First-principles data

HfSSe/ZrS₂ heterobilayer (HfSSe on top, ordered Se-Hf-S from the bottom) at the midpoint between the AbC AcB and AbC BaC stackings, site letters run upward, cations lowercase and anions uppercase, layers constrained to equal in-plane lattice constants; r2SCAN+rVV10 (remark: not checked against measurements); total energy relative to the AbC AcB stacking 14.20 meV per unit cell; van der Waals gap (distance between facing atomic planes) 3.222 Å; potential step ΔV (upper minus lower vacuum) 72.1 mV
ordered GeSe₀.₂₅S₀.₇₅ (space group P-1), Bi incorporated on the Se sublattice (Bi_Se), chemically ordered alloy; r2SCAN+rVV10 (remark: this charge state isn't settled); shortest Bi–Ge bond length, q = +1 2.76 Å; distance of the Bi atom from the lattice site, charge +1 0.29 Å
gas-phase proton-transfer ligand exchange between CuI and (CH₃)₃CNH₂ forming Cu((CH₃)₃CNH) + HI; collision-limit rate theory on ωB97M-V//ωB97X-D3(BJ) (remark: this method missed its lab check on rates; no saddle was found, and the real rate may be far lower; the pair may be trapped as a complex); upper-bound log₁₀[k∞(100 °C)/(cm³ molec⁻¹ s⁻¹)] -35.1; upper-bound log₁₀[k∞(200 °C)/(cm³ molec⁻¹ s⁻¹)] -29.7; upper-bound log₁₀[k∞(300 °C)/(cm³ molec⁻¹ s⁻¹)] -26.2; upper-bound log₁₀[k∞(400 °C)/(cm³ molec⁻¹ s⁻¹)] -23.7
RuAl (space group Pm-3m), Ti-Ti pair (Ti on Al's site), CsCl type structure, 108-site supercell, 4.24 Å apart, on lattice sites 4.22 Å apart, sharing 2 host neighbours; r²SCAN; relaxation volume difference ΔΩ_rel (pair minus sum of isolated defects) 0.1 Å3; maximum displacement d_max of the host atoms 0.03 Å; net Bader charge of titanium 1.46 e; minimum Ti-Ru distance 2.60 Å; distance of the titanium atom from its nominal lattice position 0.01 Å
α-cristobalite SiO2(101) with 4.9 single silanols per nm², O atom (in C10H10O3Sc; bonded to C and O; accepting an H bond from O; one of 2 alike) of the adsorbed product of the step O-Sc(C5H5)2* + O3 → O-Sc(C5H5)(C5H5O3)* (earlier: ScCp3 binds at O-H and loses Cp as CpH), coverage 0.61 per nm²; r2SCAN ΔSCF on r2SCAN+rVV10 geometries (remark: not checked against measurements; the product may have lower forms); initial-state component of the O 1s binding-energy shift with respect to O bonded to one other O in the free O₃ molecule -0.94 eV
O-site F dopant in amorphous InGaZnO (In/Ga/Zn = 1/1/4), O site originally coordinated by Ga (1.82 Å) and two Zn (1.89 and 1.92 Å); HSE06 (relaxed in HSE06) (remark: a learned potential made the glass; not checked against measurements; one site in one model); Fermi level, counted upwards from the conduction band minimum, at which the ion takes two electrons and parts into a neutral O vacancy and a distant ion (charge +1) 0.42 eV
F-terminated Si(100)-(2×1) (one F per dimer atom), surface Si atom (bonded to 3 Si, and to N of the adsorbate; 1.4 Å below the adsorbate-free surface's top heavy atom) beside reacted HfCp(NMe2)3 (split into C9H17FHfN2 (with F from the slab, with no bond to the surface) and C2H6N (on Si)), θ = 0.85 nm⁻²; r2SCAN on r2SCAN+rVV10 geometries (remark: other products may be lower); net Bader charge of the silicon atom in the ground state 1.05 e
β-Si₃N₄(0001) covered with NH₂ (6.0 nm⁻²) and NH (6.0 nm⁻²), band of the symmetric N-H stretch of NH2 bonded to Hf (the lower in wavenumber of 2 such; one mode per cell) at the reacting site after the step N-HfCl2(NH2)* + NH3 → N-HfCl(NH2)2* + HCl (earlier: HfCl4 binds at N-H and loses Cl as HCl, then NH3 replaces the grafted group's Cl with NH2, releasing HCl), 1.5 nm² surface cell; rev-vdW-DF2 (remark: the product may have lower forms); average bond length for the stretching mode 1.028 Å